Relaxed structures from a DFT study of an O vacancy near the interface of amorphous HfO2 on monolayer MoS2

They can include metastable forms and reference structures, such as a clean host or a free molecule. Learned potentials proposed many of the starting structures, and made any amorphous part.

A periodic cell (H16Hf92Mo32O191S64, charge +2), relaxed in HSE06+D3(BJ):
395
Lattice="12.6898 10.9897 0 -12.6898 10.9897 0 0 0 19.6023" pbc="T T T"
S -3.452 4.118 1.544
S -5.062 6.875 1.539
S -1.872 6.864 1.534
S 1.298 6.867 1.548
S 7.627 6.864 1.522
S -9.797 9.628 1.548
S -0.28 9.63 1.542
S 9.223 9.624 1.531
S 7.621 12.366 1.518
S -6.648 15.099 1.549
S 6.035 15.109 1.541
S -1.868 17.838 1.517
S 1.3 17.848 1.542
S -0.27 20.609 1.511
S 1.301 1.372 1.555
S -0.279 4.115 1.551
S 2.874 4.113 1.578
S 4.439 6.883 1.569
S -6.645 9.626 1.575
S -3.464 9.645 1.58
S 2.88 9.629 1.551
S 6.033 9.621 1.553
S -8.233 12.364 1.565
S -5.057 12.36 1.558
S -1.872 12.37 1.595
S 1.286 12.359 1.57
S 4.443 12.365 1.552
S 10.823 12.375 1.552
S -3.451 15.093 1.556
S -0.285 15.095 1.562
S 2.867 15.1 1.575
S 4.444 17.874 1.574
Mo -1.863 19.681 3.036
Mo -0.289 0.444 3.075
Mo -1.873 3.214 3.091
Mo 1.29 3.196 3.108
Mo -6.642 5.953 3.079
Mo -3.472 5.955 3.068
Mo -0.287 5.951 3.079
Mo 2.876 5.952 3.099
Mo 6.048 5.955 3.073
Mo -8.227 8.708 3.104
Mo -5.064 8.696 3.088
Mo -1.863 8.695 3.07
Mo 1.298 8.698 3.081
Mo 4.462 8.71 3.095
Mo 7.625 8.695 3.057
Mo -9.818 11.448 3.102
Mo -0.288 11.438 3.112
Mo 2.871 11.449 3.103
Mo 6.044 11.449 3.077
Mo -6.645 11.451 3.105
Mo -3.476 11.461 3.113
Mo 9.211 11.454 3.056
Mo -8.224 14.193 3.102
Mo -5.055 14.198 3.083
Mo -1.872 14.206 3.117
Mo 1.291 14.187 3.117
Mo 4.464 14.192 3.094
Mo 7.633 14.197 3.06
Mo -3.471 16.945 3.059
Mo -0.288 16.94 3.078
Mo 2.876 16.938 3.097
Mo 1.3 19.685 3.066
S 1.268 1.351 4.624
S -3.477 4.126 4.61
S -0.294 4.134 4.628
S 2.889 4.123 4.645
S -5.055 6.863 4.614
S -1.889 6.862 4.599
S 1.295 6.868 4.627
S 4.477 6.872 4.622
S 7.638 6.877 4.597
S -9.825 9.609 4.631
S -6.638 9.614 4.646
S -3.462 9.588 4.594
S -0.281 9.588 4.614
S 2.875 9.611 4.632
S 6.062 9.617 4.622
S 9.228 9.595 4.555
S 1.285 12.35 4.642
S 10.788 12.35 4.606
S -8.232 12.364 4.643
S -5.069 12.381 4.641
S 4.471 12.36 4.63
S 7.63 12.369 4.601
S -6.632 15.125 4.617
S -3.478 15.136 4.623
S -0.286 15.133 4.644
S 2.892 15.11 4.644
S 6.062 15.111 4.612
S -1.892 17.866 4.583
S 1.294 17.862 4.62
S 4.471 17.854 4.627
S -0.287 20.579 4.58
S -1.887 12.366 4.658
H -3.628 10.142 6.691
H 8.84 10.166 6.691
H -1.373 7.427 6.933
H -1.384 18.358 6.96
H -3.598 14.39 7.127
H -3.733 3.383 7.153
O 2.525 12.932 7.212
O -10.268 12.988 7.177
O -0.659 2.544 7.306
O 11.868 10.636 7.266
O -0.528 7.498 7.388
O -0.698 10.691 7.375
O -3.463 10.787 7.385
O 9.089 10.813 7.354
H -6.383 16.42 7.383
O -0.528 18.463 7.385
O 6.7 6.305 7.511
Hf 10.693 12.155 7.516
H 6.343 16.388 7.497
O 1.546 4.739 7.592
O -5.974 6.286 7.617
O 3.609 6.61 7.553
Hf -1.903 12.209 7.589
O -0.498 13.519 7.562
O 3.643 17.656 7.632
O 4.402 9.652 7.668
O -7.361 14.868 7.733
O 1.668 15.689 7.679
O -8.409 9.819 7.838
O 5.364 14.879 7.842
O -3.646 13.824 7.911
O 8.914 13.792 7.926
O 1.95 9.7 7.976
O -10.815 9.78 7.983
O 5.241 12.04 8.13
Hf 3.582 4.721 8.15
Hf 3.186 11.363 8.172
Hf 1.008 2.832 8.284
Hf -9.623 11.516 8.317
O -7.555 12.094 8.264
Hf 3.662 15.79 8.305
O -1.64 15.984 8.333
O -1.623 4.935 8.403
O 7.456 9.04 8.443
Hf -0.066 20.258 8.401
O -5.135 9.021 8.489
Hf 0.001 9.257 8.457
Hf 1.229 13.785 8.452
Hf 0.11 5.826 8.556
Hf -9.457 8.25 8.648
Hf 0.137 16.764 8.582
Hf 3.319 8.169 8.651
Hf 6.593 13.544 8.689
Hf -6.136 13.591 8.654
Hf -6.733 10.245 8.851
Hf 5.872 10.225 8.953
O 1.322 7.48 9.092
O 1.299 18.486 9.072
Hf 7.191 7.106 9.193
O -5.216 11.695 9.245
O 1.041 1.128 9.297
Hf -5.476 7.101 9.28
O -3.594 17.422 9.342
O -3.589 6.4 9.435
O -1.982 8.856 9.432
Hf -3.584 10.082 9.412
Hf 9.024 10.096 9.402
O 7.446 11.647 9.352
O 10.42 11.722 9.417
O -2.033 19.862 9.389
O 2.999 3.177 9.477
O -2.217 11.726 9.482
O 1.512 12.027 9.476
O -5.206 15.342 9.537
Hf -3.08 4.373 9.637
O 5.257 8.01 9.621
O -7.399 8.117 9.589
O 3.063 14.254 9.612
O 7.504 15.302 9.625
Hf -3.079 15.436 9.562
O 0.728 4.236 10
O 3.611 5.571 10.023
O 3.94 10.715 10.003
O 0.608 15.221 9.972
O 3.667 16.605 10.192
O -9.545 11.166 10.329
O -0.535 6.52 10.411
O 0.5 9.679 10.412
O -0.515 17.548 10.426
O 0.428 20.688 10.362
O -6.775 13.558 10.521
O -1.554 3.18 10.606
O 5.974 13.457 10.575
O -1.63 14.233 10.622
O 8.355 8.473 10.72
O -6.924 10.592 10.786
O 3.039 19.309 10.781
Hf -2.49 7.356 10.939
O 3.089 8.182 10.86
O -4.251 8.545 10.852
Hf -2.543 18.413 10.874
O 6.277 10.177 11.037
O -6.207 6.21 11.064
O 6.566 6.24 11.054
O -4.187 13.643 11.073
O 8.581 13.588 11.112
Hf 0.903 7.835 11.184
Hf -11.516 11.511 11.18
Hf 0.866 18.916 11.153
Hf 2.731 4.038 11.257
Hf 4.611 6.748 11.319
Hf -8.06 7.008 11.299
O -3.857 10.951 11.316
Hf 1.085 11.488 11.327
Hf 10.317 12.503 11.343
Hf -2.45 12.601 11.337
O -2.449 5.335 11.402
O 8.949 10.865 11.371
Hf -5.636 12.084 11.434
O -2.478 16.414 11.368
Hf 7.163 12.033 11.526
Hf 2.902 15.041 11.455
Hf -5.847 15.179 11.526
Hf -0.529 4.688 11.624
Hf 6.834 15.126 11.582
Hf -0.542 15.71 11.645
Hf 4.188 10.012 11.802
O 1.447 5.609 11.936
Hf -8.673 10.203 11.871
O 1.462 16.48 11.987
O 1.769 2.342 12.079
O 4.81 4.49 12.121
O -1.052 8.221 12.119
O 1.79 13.301 12.11
O -1.146 19.272 12.101
O -0.626 0.741 12.171
O -0.69 11.776 12.207
O 4.868 15.237 12.292
O 2.283 10.376 12.434
O 5.411 8.437 12.531
O -7.469 8.626 12.502
Hf 7.482 9.096 12.505
O -10.618 10.291 12.532
Hf -4.445 9.327 12.766
O 4.89 11.536 12.828
O -3.425 7.43 13.005
O 1.482 8.015 13.047
O -5.911 13.503 13.049
O -4.5 15.721 13.03
O -3.539 18.706 13.024
O 1.437 18.912 13.035
O -4.506 4.699 13.054
O 3.681 6.636 13.138
O -8.165 11.64 13.054
O 6.915 13.423 13.099
O 3.725 17.572 13.12
O -5.557 10.931 13.191
O -2.903 12.717 13.322
O -0.342 3.634 13.372
O 7.389 10.851 13.357
O 9.99 12.769 13.353
O -0.404 14.61 13.372
O -2.745 9.858 13.519
O 2.764 4.138 13.596
O -0.481 6.195 13.707
O 2.754 15.073 13.681
O -0.532 17.159 13.657
Hf 1.76 6.173 13.981
Hf 1.761 17.101 13.986
Hf -1.656 18.873 13.995
Hf 1.357 2.761 14.127
O 6.01 5.927 14.125
Hf -1.633 7.988 14.055
Hf 1.298 13.647 14.142
O -6.688 6.005 14.182
Hf -1.546 11.379 14.168
Hf 11.574 11.686 14.229
Hf -7.72 7.778 14.337
Hf 8.597 14.044 14.3
Hf -4.178 14.06 14.274
O -0.632 20.657 14.344
Hf 4.625 4.484 14.366
Hf -4.643 6.326 14.408
Hf 4.928 7.653 14.444
O 7.028 8.285 14.449
O -5.525 8.357 14.402
Hf 1.63 9.533 14.383
Hf -6.804 11.91 14.444
Hf 4.625 15.501 14.43
Hf -4.663 17.326 14.398
Hf 1.487 20.462 14.369
O -0.416 9.649 14.495
Hf 5.967 11.915 14.455
O -11.45 11.582 14.59
O 1.692 11.593 14.627
O -9.228 9.133 14.804
O 3.593 9.166 14.813
O -7.936 13.536 15.085
O 4.767 13.491 15.083
O -2.709 17.194 15.059
Hf -1.096 4.855 15.242
O -2.682 6.226 15.156
Hf -1.149 15.784 15.202
O 0.987 4.647 15.338
O 0.914 15.6 15.326
O 3.525 5.944 15.425
O 1.385 7.611 15.383
O -0.261 12.786 15.352
O 3.415 16.902 15.448
O 1.204 18.582 15.354
O -0.237 2.133 15.456
O -4.873 4.581 15.511
O -5.185 12.82 15.527
O -2.53 14.292 15.47
O -4.876 15.574 15.504
O -2.509 3.369 15.562
O -7.043 10.309 15.626
O 10.253 11.55 15.647
O 7.541 12.856 15.558
O 9.911 8.751 15.721
O 5.681 10.361 15.69
O -2.527 11.561 15.832
O -2.689 8.752 15.889
O 2.281 2.621 16.067
O 2.244 13.631 16.095
O -0.674 6.59 16.442
O -7.518 7.836 16.365
O 5.205 7.806 16.442
O -4.868 6.997 16.487
O 7.844 6.975 16.463
O 5.263 15.526 16.548
O -0.771 17.517 16.482
Hf -5.683 8.938 16.575
Hf 7.048 8.956 16.59
O 1.654 9.742 16.604
O -11.116 9.754 16.578
O -7.4 15.521 16.557
Hf -11.416 11.81 16.735
Hf 1.268 11.768 16.706
Hf -8.854 9.557 16.813
Hf 3.89 9.595 16.852
O 8.083 10.597 17.04
Hf -2.579 18.183 17.049
Hf -1.469 2.221 17.115
Hf -2.49 7.169 17.133
O -4.637 10.53 17.139
Hf -1.476 13.097 17.052
Hf -8.429 13.524 17.067
Hf 4.223 13.507 17.063
Hf 10.245 10.265 17.189
O -9.372 11.567 17.238
O -0.866 15.074 17.162
Hf 0.767 18.759 17.24
Hf 1.259 4.045 17.307
O -0.821 4.186 17.252
Hf -5.494 5.115 17.321
Hf 0.849 7.792 17.257
O 12.068 11.24 17.316
O 3.323 11.58 17.284
Hf 1.211 15.012 17.297
Hf -5.479 16.073 17.33
Hf 3.83 6.079 17.439
Hf -2.425 10.215 17.376
O -0.616 11.15 17.401
Hf 3.77 17.044 17.425
Hf -4.941 12.553 17.49
Hf 7.716 12.593 17.521
O 1.675 5.982 17.827
O 3.045 7.996 17.808
O 1.6 16.96 17.826
O 2.976 18.965 17.759
O -1.131 19.571 17.815
O -1.036 8.505 17.949
O -6.895 12.588 17.877
O 5.771 12.61 17.905
O 3.265 4.057 18.009
O 0.55 13.231 18.012
O 3.235 15.049 18.011
O 0.592 2.278 18.055
O -7.112 9.516 18.111
O 5.641 9.536 18.139
O 9.728 12.273 18.119
O -4.855 14.437 18.116
O 7.821 14.47 18.135
O -3.543 5.711 18.213
O 8.924 8.606 18.162
O -2.956 12.261 18.2
O -3.513 16.691 18.179
O -3.652 8.568 18.291
O 5.671 6.053 18.526
H -6.932 10.392 18.475
H 5.806 10.418 18.494
O 5.633 17.081 18.49
H -3.099 15.943 18.615
H -3.181 4.953 18.677
H -6.896 6.781 19.138
H 8.863 8.617 19.121
H 5.846 6.72 19.193
H -3.729 8.44 19.238

A periodic cell (H16Hf92Mo32O191S64, charge +1, net moment 1 μB), relaxed in HSE06+D3(BJ):
395
Lattice="12.6898 10.9897 0 -12.6898 10.9897 0 0 0 19.6023" pbc="T T T"
S -3.452 4.104 1.547
S -0.279 4.102 1.549
S -1.87 6.85 1.522
S -5.062 6.862 1.533
S 1.302 6.857 1.538
S 7.628 6.862 1.524
S -9.797 9.62 1.544
S -0.273 9.62 1.525
S 2.889 9.622 1.549
S 9.224 9.622 1.541
S -5.06 12.354 1.537
S 7.626 12.356 1.533
S -6.649 15.096 1.541
S -3.451 15.09 1.543
S -0.278 15.089 1.55
S 6.039 15.098 1.546
S -1.868 17.836 1.513
S 1.306 17.843 1.536
S -0.271 20.607 1.515
S 1.299 1.363 1.557
S 2.874 4.104 1.57
S 4.445 6.875 1.567
S -6.646 9.616 1.563
S -3.463 9.63 1.557
S 6.039 9.617 1.564
S -8.236 12.356 1.556
S -1.866 12.362 1.571
S 1.297 12.352 1.563
S 4.45 12.358 1.56
S 10.823 12.365 1.562
S 2.874 15.092 1.576
S 4.447 17.862 1.571
Mo -1.86 19.675 3.039
Mo -0.287 0.438 3.084
Mo -1.87 3.207 3.096
Mo 1.293 3.189 3.105
Mo -6.64 5.945 3.079
Mo -3.469 5.947 3.062
Mo -0.285 5.943 3.072
Mo 2.878 5.942 3.092
Mo 6.051 5.946 3.071
Mo -8.225 8.699 3.098
Mo -5.061 8.688 3.074
Mo -1.859 8.686 3.051
Mo 1.301 8.689 3.07
Mo 4.464 8.698 3.098
Mo 7.63 8.687 3.067
Mo -9.815 11.44 3.099
Mo -6.643 11.444 3.09
Mo -0.285 11.428 3.095
Mo 2.875 11.44 3.106
Mo 6.046 11.444 3.09
Mo 9.216 11.448 3.072
Mo -3.475 11.451 3.084
Mo -8.223 14.185 3.094
Mo -5.054 14.19 3.068
Mo -1.87 14.198 3.098
Mo 1.293 14.179 3.111
Mo 4.466 14.185 3.1
Mo 7.636 14.19 3.069
Mo -3.469 16.937 3.053
Mo -0.284 16.932 3.068
Mo 2.878 16.931 3.096
Mo 1.302 19.677 3.063
S 1.277 1.347 4.629
S -3.472 4.126 4.613
S -0.288 4.131 4.627
S 2.89 4.114 4.638
S -5.049 6.861 4.607
S -1.886 6.86 4.587
S 1.296 6.861 4.618
S 4.475 6.857 4.622
S 7.642 6.862 4.599
S -9.819 9.6 4.626
S -6.631 9.608 4.633
S -3.456 9.583 4.572
S -0.28 9.581 4.595
S 2.873 9.598 4.631
S 6.061 9.607 4.631
S 9.236 9.584 4.565
S 1.28 12.339 4.638
S 10.795 12.349 4.62
S -8.225 12.356 4.634
S -5.062 12.37 4.62
S -1.893 12.354 4.626
S 4.467 12.354 4.639
S 7.633 12.365 4.615
S -6.628 15.111 4.611
S -3.473 15.121 4.61
S -0.289 15.125 4.629
S 2.889 15.104 4.644
S 6.063 15.109 4.617
S 4.473 17.849 4.627
S -1.888 17.851 4.579
S 1.294 17.853 4.616
S -0.282 20.57 4.584
H -3.651 10.136 6.665
H 9.041 10.114 6.701
H -1.404 7.476 6.926
H -1.402 18.414 6.933
H -3.684 3.385 7.136
H -3.672 14.415 7.135
O 11.878 10.681 7.248
O -10.204 13.041 7.204
O 2.496 13.034 7.231
O -0.643 2.578 7.342
O -0.544 7.551 7.348
O -0.788 10.682 7.266
O -3.533 10.804 7.346
O -0.623 13.578 7.337
O -0.539 18.512 7.345
O 9.141 10.789 7.377
H -6.395 16.437 7.419
O 6.721 6.309 7.538
Hf -1.959 12.201 7.534
H 6.308 16.405 7.492
O 1.59 4.788 7.598
O -5.961 6.282 7.597
O 3.629 6.646 7.626
Hf 10.706 12.195 7.566
O 1.604 15.766 7.628
O 3.638 17.617 7.671
O -8.39 9.823 7.819
O 4.309 9.815 7.833
O -7.366 14.899 7.789
O 5.343 14.872 7.846
O -10.794 9.805 7.939
O -3.74 13.83 7.903
O 8.958 13.792 7.908
O 1.905 9.801 7.966
O -7.526 12.107 8.248
Hf 1.038 2.881 8.305
Hf 3.593 4.763 8.266
O -1.686 5.031 8.309
Hf -9.606 11.529 8.303
Hf 3.103 11.522 8.326
O 5.19 12.076 8.285
Hf 1.044 13.856 8.339
Hf 3.602 15.722 8.305
O -1.672 16.022 8.35
Hf -0.03 9.314 8.408
Hf -0.042 20.298 8.367
Hf 0.092 5.85 8.538
O -5.139 9.017 8.478
O 7.572 8.982 8.508
Hf 3.244 8.248 8.626
Hf -9.446 8.251 8.621
Hf -6.106 13.609 8.645
Hf 0.11 16.828 8.575
Hf 6.595 13.568 8.699
Hf -6.724 10.254 8.843
Hf 5.984 10.208 8.867
O 1.284 7.534 9.049
O 1.28 18.546 9.052
O -5.198 11.685 9.241
O 1.077 1.151 9.283
Hf 7.202 7.041 9.251
Hf -5.483 7.102 9.267
O 7.518 11.647 9.319
O 1.051 12.117 9.305
O -3.595 6.436 9.433
O -1.988 8.861 9.408
Hf -3.586 10.081 9.393
Hf 9.106 10.064 9.435
O -2.229 11.724 9.432
O -3.584 17.431 9.428
O -1.978 19.832 9.399
O 10.457 11.707 9.464
O 2.959 3.248 9.572
Hf -3.057 4.422 9.587
O -7.4 8.111 9.575
O 5.299 8.096 9.563
O 2.963 14.194 9.598
O 7.531 15.305 9.604
O -5.206 15.4 9.557
Hf -3.071 15.409 9.604
O 0.542 4.273 9.861
O 0.546 15.257 9.877
O 3.714 5.574 10.158
O 3.716 16.513 10.196
O -9.519 11.171 10.317
O 3.174 11.178 10.329
O 0.423 20.756 10.32
O -0.499 6.559 10.423
O 0.449 9.709 10.369
O -6.732 13.546 10.51
O -0.451 17.562 10.478
O -1.599 3.193 10.593
O 5.962 13.508 10.569
O -1.584 14.198 10.591
O 3.053 8.307 10.744
O 3.049 19.284 10.745
O -4.246 8.551 10.846
O 5.81 10.538 10.802
O -6.915 10.605 10.778
Hf -2.474 7.368 10.929
O 8.47 8.533 10.874
Hf -2.455 18.355 10.918
O -4.131 13.649 11.016
O -6.195 6.207 11.057
O 6.487 6.231 11.08
O 8.547 13.576 11.134
Hf 0.876 19.014 11.144
Hf 0.88 7.934 11.168
Hf -11.487 11.547 11.168
Hf 1.173 11.514 11.193
Hf 4.621 7.012 11.287
O -3.809 10.94 11.304
Hf -2.375 12.567 11.316
Hf 4.626 17.966 11.274
Hf 2.964 4.036 11.431
O -2.421 5.357 11.362
O 8.926 10.889 11.406
Hf -5.57 12.071 11.406
Hf 10.31 12.547 11.368
O -2.413 16.358 11.372
Hf 7.095 12.032 11.491
Hf 3 14.942 11.482
Hf -5.84 15.161 11.546
Hf -0.491 4.688 11.598
Hf 6.881 15.131 11.587
Hf -0.473 15.662 11.636
O 1.502 5.454 11.946
Hf -8.648 10.189 11.856
Hf 4.048 10.224 11.874
O 1.539 16.313 11.996
O 1.819 2.336 12.088
O -1.042 8.252 12.122
O 1.823 13.273 12.119
O -1.084 19.303 12.134
O -0.606 0.763 12.172
O -0.64 11.762 12.193
O 4.893 4.24 12.281
O 4.927 15.219 12.323
O -7.458 8.6 12.474
O 5.184 8.614 12.512
O -10.636 10.211 12.458
O 2.101 10.285 12.515
Hf -4.42 9.311 12.76
Hf 8.275 9.282 12.775
O -3.405 7.413 12.992
O 1.528 7.918 13.025
O 4.668 11.657 13.006
O -5.827 13.423 13.03
O -4.491 15.683 13.026
O -3.36 18.458 13.041
O 1.474 18.839 13.006
O -4.457 4.683 13.056
O 3.765 6.543 13.116
O -5.574 10.882 13.148
O -8.209 11.594 13.094
O 6.89 13.428 13.101
O 3.758 17.547 13.11
O -0.349 3.612 13.35
O 7.231 10.89 13.268
O -2.88 12.691 13.293
O 9.975 12.718 13.371
O -0.374 14.543 13.367
O -2.729 9.848 13.52
O -0.483 17.085 13.604
O 2.796 4.085 13.668
O -0.474 6.175 13.688
O 2.835 14.991 13.717
Hf 1.794 6.118 13.976
Hf 1.823 17.033 13.964
Hf 1.345 2.713 14.111
Hf -1.623 7.965 14.053
Hf -1.501 11.365 14.132
Hf -1.547 18.815 14.055
O -6.652 5.98 14.184
O 6.037 5.971 14.174
Hf 11.552 11.565 14.208
Hf 1.345 13.584 14.15
Hf 5.008 7.744 14.344
Hf -7.674 7.751 14.313
Hf -4.149 14.016 14.273
Hf 8.596 14.01 14.297
Hf 1.559 20.412 14.339
Hf 4.662 4.501 14.426
Hf -4.616 6.302 14.405
O -5.498 8.335 14.39
O 7.179 8.318 14.39
Hf 1.614 9.476 14.392
Hf -6.785 11.891 14.42
Hf -4.627 17.286 14.392
O -0.536 20.587 14.424
O -0.421 9.615 14.521
Hf 5.948 11.9 14.489
Hf 4.684 15.454 14.463
O -11.379 11.53 14.564
O 1.728 11.543 14.694
O -9.163 9.124 14.782
O 3.563 9.111 14.856
O -2.667 6.202 15.149
O -7.883 13.518 15.107
O -2.685 17.103 15.103
Hf -1.094 4.82 15.217
O 4.808 13.488 15.172
Hf -1.108 15.724 15.154
O 0.973 4.596 15.327
O 0.958 15.551 15.308
O 1.32 18.533 15.325
O -0.242 2.026 15.412
O 1.353 7.56 15.376
O -0.227 12.76 15.357
O 3.462 16.851 15.45
O -2.501 3.331 15.544
O -4.867 4.55 15.51
O 3.478 5.893 15.45
O -5.157 12.781 15.523
O -2.502 14.246 15.461
O -4.88 15.528 15.497
O -6.991 10.31 15.635
O 7.561 12.816 15.567
O 9.94 8.695 15.738
O 5.699 10.313 15.681
O 10.26 11.498 15.669
O -2.479 11.532 15.814
O -2.698 8.721 15.879
O 2.283 2.573 16.056
O 2.274 13.588 16.128
O -7.472 7.826 16.341
O -0.716 17.562 16.337
O 5.253 7.81 16.375
O -0.675 6.531 16.465
O 7.875 6.94 16.458
O -4.839 6.965 16.482
Hf -5.636 8.92 16.566
Hf 7.077 8.911 16.578
O -11.064 9.704 16.562
O -7.39 15.513 16.578
O 5.297 15.522 16.597
O 1.656 9.69 16.652
Hf 1.291 11.722 16.735
Hf -11.399 11.753 16.702
Hf -8.806 9.523 16.8
Hf 3.907 9.532 16.858
Hf -1.453 13.08 17.042
Hf -2.533 18.117 17.046
Hf -1.455 2.157 17.082
Hf -2.485 7.14 17.128
O -4.605 10.521 17.14
O 8.107 10.552 17.054
Hf -8.424 13.463 17.065
Hf 4.233 13.458 17.119
O -0.844 15.085 17.136
O -0.815 4.118 17.226
Hf 10.273 10.207 17.21
O -9.351 11.528 17.235
Hf 0.817 18.733 17.201
Hf 1.261 3.995 17.289
Hf -5.468 5.089 17.327
Hf 0.854 7.741 17.255
O 12.094 11.167 17.313
O 3.346 11.535 17.325
Hf 1.233 14.985 17.288
Hf -5.469 16.06 17.322
Hf 3.83 6.017 17.432
Hf -2.406 10.196 17.352
O -0.603 11.133 17.426
Hf 3.807 17.005 17.428
Hf -4.929 12.539 17.489
Hf 7.746 12.554 17.527
O 1.675 5.927 17.837
O 3.077 7.931 17.805
O 1.614 16.938 17.809
O 3.031 18.931 17.753
O -1.085 19.491 17.832
O -1.034 8.478 17.934
O -6.881 12.56 17.894
O 5.804 12.569 17.935
O 0.596 2.22 18.024
O 3.27 3.998 18.007
O 0.549 13.225 18.018
O 3.252 15.027 18.037
O -7.067 9.479 18.109
O 5.674 9.469 18.143
O 9.757 12.227 18.131
O -4.854 14.423 18.121
O 7.852 14.437 18.131
O -3.518 5.686 18.228
O 8.975 8.555 18.168
O -2.942 12.261 18.183
O -3.495 16.661 18.195
O -3.66 8.543 18.273
O -7.02 6.105 18.499
O 5.689 6.069 18.513
H 5.844 10.341 18.518
H -6.89 10.355 18.473
H -3.107 15.893 18.621
H -3.148 4.919 18.67
H -6.854 6.848 19.083
H 5.857 6.803 19.107
H 8.909 8.516 19.125
H -3.75 8.426 19.22
